amorphous InGaZnO4 (a-InGaZnO4), O atom (neighbours Ga at 1.90 Å (which has 4 O), Ga at 1.90 Å (4 O), Zn at 2.09 Å (4 O), Zn at 2.20 Å (5 O); 2.72 Å from the defect) at an O vacancy (charge +2; the missing O was bonded to 1 Ga and 3 Zn; nearest metals Zn at 2.1 Å, Zn at 2.6 Å, Zn at 2.7 Å, Ga at 2.9 Å and In at 3.5 Å), convolved with a 1 eV broadening function, energies calibrated on the observed peak of ZnO by r2SCAN with a full core hole (remark: not checked against measurements; a learned potential made the glass) → σ_peak (O K-edge absorption, 1st of 3 peaks) 0.97 Mb, absolute height of the 2nd of 3 peaks in the oxygen K-edge absorption spectrum 0.90 Mb, O K-edge XAS peak height (absolute cross section, 3rd of 3 peaks) 0.57 Mb